First-principles data

With DFT-r2SCAN, we obtain for W (space group Im-3m) ((100) biaxial tension, equal in-plane strains, zero out-of-plane normal stress) an in-plane normal stress component parallel to [010] at the stress maximum (positive if tensile) of 35.8 GPa, an in-plane normal stress perpendicular to [010] at maximum stress (tension positive) of 35.8 GPa, a d<sub>min</sub>(W–W) at peak stress (neighbor pairs of the unstrained lattice) of 2.85 Å and a maximum W-W distance at maximum stress among pairs that are neighbors at zero strain of 3.45 Å. Calculations on rutile TiO2 with 4 Ge for Ti in 8 formula units (one quasi-random cell, stress-free, space group Cm, the ideal rutile cell's axes a ≤ b) with r²SCAN+rVV10 (remark: this method missed its lab check; the cell is polar, so this may be a frozen ferroelectric's response; undoped rutile TiO2 comes out much too soft) yield a soft-mode frequency along the a axis of 56 cm^-1, a soft-mode frequency ω<sub>s</sub> in the b direction of 56 cm^-1, a soft-mode wavenumber along c of 171 cm^-1, a soft-mode share of the a-axis lattice permittivity of 0.49, a b-axis soft-mode contribution normalized to the b-axis ionic dielectric constant of 0.49 and a c-axis soft-mode contribution normalized to the c-axis ionic dielectric constant of 0.16. With CCSD(T)//ωB97X-D3(BJ), we obtain for gas-phase HCl activation by Co(CH<sub>2</sub>CHCH<sub>2</sub>)(CO)<sub>2</sub> through oxidative addition to yield CoH(CH<sub>2</sub>CHCH<sub>2</sub>)Cl(CO)<sub>2</sub> (remark: the same calculation in ωB97M-V missed its lab check on activation energies; a large T1 diagnostic; its basis overbinds saddles with such heavy atoms, so the barrier is probably too low) an enthalpy barrier at 298 K with respect to the free reactants on the singlet potential energy surface of 17.6 kJ mol⁻¹. Calculations on the Σ3 (44-5)/(-2-27)[1-10] asymmetric tilt grain boundary of CsCl-structured IrAl with PBEsol + Landauer transport (remark: the same calculation in r2SCAN missed its lab check on pure metals' clean boundaries; may not be converged) yield an area-specific resistance of 9.13 fΩ m², a ⟨R⟩ for electrons impinging from the (44-5) grain of 74.7 %, a ⟨R⟩ for electrons impinging from the (-2-27) grain of 75.2 % and a G/A (Landauer) of 0.08216 ×10¹⁵ S/m². Calculations on O-deficient, La-doped monoclinic ZrO<sub>2</sub> (P21/c), 12.5% of cation sites holding La and 3.12% of O sites empty for charge neutrality (polar-phase (001) in-plane lattice, ε<sub>∥</sub> = +2%, this phase in its lowest-energy epitaxial orientation, single quasirandom Zr<sub>28</sub>La<sub>4</sub>O<sub>62</sub> supercell) with DFT-r2SCAN (remark: not checked against measurements) yield a shortest pseudocubic lattice parameter of 5.238 Å, an intermediate-length cell edge in the pseudocubic setting of 5.253 Å and a length of the longest pseudocubic cell edge of 5.401 Å. With RPBE//rev-vdW-DF2, we obtain for the reaction Mo(NH2)Cl* + H* → Mo(NH2)* + HCl* on Mo/N-terminated β-Mo2N(001) (remark: this method puts whole depositions too far uphill; the program warned about an electronic state) a reaction energy at infinite separation of the adsorbed species of 2.63 eV. Calculations on the reaction O-H* + Hf(NMe2)4 → O-Hf(NMe2)3* + HNMe2 (Hf(NMe2)4 = tetrakis(dimethylamido)hafnium) at a full inhibitor layer of bis(dimethylamino)dimethylsilane (bound by SiMe2(NMe2)2 + H* → SiC4H12N* + C2H7N; 1.4 per nm²), less one molecule per cell, on Cu<sub>2</sub>O(100) slab with 5.6 bridge-bonded OH per nm² (native Cu oxide model) (1.43 nm² supercell, gas pressure 10 Pa) with transition-state theory on rev-vdW-DF2//r²SCAN+rVV10 (remark: not checked against measurements; an unconfirmed saddle; with estimated vibrations) yield an Arrhenius activation energy E<sub>a</sub> with the adsorbed state as initial state, T = 250 °C of 0.14 eV, a decadic logarithm of the rate coefficient in s⁻¹ for reaction out of the adsorbed state at 250 °C of 11.8, a log10 of the rate constant of the reverse reaction in s⁻¹ at 250 °C of 4.9 and a log10 of the reaction probability at 250 °C of -0.3. With RPBE//r²SCAN+rVV10, we obtain for the reaction HfBr* + 3 F* → Hf vacancy + HfF3Br(g) at a top Hf atom (originally bonded to 6 F) on HfF<sub>4</sub> surface with (100) orientation (1.52 nm² surface cell) (remark: not checked against measurements) an energy change on desorption of the etch product of 0.62 eV. Calculations on CH<sub>3</sub>CHCHC/NiSi(010) (Ni/Si-terminated, axis convention b < a < c) with rev-vdW-DF2 yield a total net Bader charge summed over the adsorbate atoms of -1.92 e, an adsorption-induced work function change at a coverage of one adsorbate per 1.16 nm² of -0.39 eV and a harmonic ν<sub>max</sub> of the adsorbate of 3006 cm^-1. With r²SCAN+rVV10, we obtain for rutile TiO2 ((111) film strained 25% of the way to the lattice of WO2, space group C2/c) (remark: not checked against measurements) a fractional contribution of oxygen to the valence band edge of 0.96 and a fraction of Ti character at the bottom of the conduction band of 0.96. With r²SCAN on r²SCAN+rVV10 geometries, we obtain for the reaction Si-Si + NH3 → Si-NH2 + H-Si of one molecule with one Si-Si bond in silicon (amorphous, hydrogenated, 10 at.% H, cell formula H<sub>12</sub>Si<sub>108</sub>) (at one 2.49 Å bond selected for its low-energy transition state, attacked Si coordinated to 4 Si, leaving Si to 4 Si at 82°, 111° and 132° to that bond) (remark: barely checked against measurements; a learned potential made the glass; probably about 0.2 eV too low, to judge by coupled cluster on molecules; the highest of 2 saddles) an energy barrier relative to the most stable pre-reaction complex at the bond of 0.48 eV. With HSE06 on r²SCAN geometries, we obtain for an O atom (bonded to 4 Ga at 1.83 to 2.09 Å) in amorphous-phase Ga<sub>2</sub>O<sub>3</sub> (melt-quench model no. 3, without defects) (remark: such values missed their lab check; a learned potential made the glass) a ¹⁷O NMR quadrupolar coupling parameter C_Q of -3.19 MHz. With optB88-vdW//rev-vdW-DF2, we obtain for the reaction iPr-amd* → CH3CH(CH3)NC(CH3)NC(CH3)CH3* + H* on Cu(111) (iPr-amd: N,N'-diisopropylacetamidinate) (remark: not checked against measurements) a reaction energy at infinite separation of the adsorbed species of 0.74 eV. With B3LYP-D4/C-PCM, we obtain for the third intermediate in the aqueous oxidation of the Ge-Si bond of Ge(OH)2F-SiH3 (a cluster model of SiGe) by H2O2 (3 further explicit waters, etchant at 1 mol/L, multistep oxidation; at this point: with the bond broken and nothing in its place) a distance between the central Ge and the leaving Si of 5.449 Å. Calculations on electron-impact ion-pair formation from gas-phase TiHF<sub>2</sub> giving TiF<sub>2</sub>⁺ and H⁻ with B2GP-PLYP-D3(BJ)//ωB97X-D3(BJ) (remark: not checked against measurements) yield an E<sub>th</sub> (thermochemical, 0 K) of 10.06 eV. Calculations on the gas-phase ion-pair formation e⁻ + InMeF(dmp) → InF(dmp)⁺ + CH3⁻ + e⁻ (dmp: 3-dimethylaminopropyl) with B2GP-PLYP-D3(BJ)//ωB97X-D3(BJ) (remark: not checked against measurements) yield an E<sub>th</sub> (thermochemical, 0 K) of 8.69 eV.